Calculated properties

| Formula | Symmetry | Method | no(589 nm) | Refractive index for 589 nm light polarised parallel to the c-axis |
|---|---|---|---|---|
| K₇SrLu₂B₁₅O₃₀ | R32 | r2SCAN shifted to the HSE06 gap | 1.55 | 1.56 |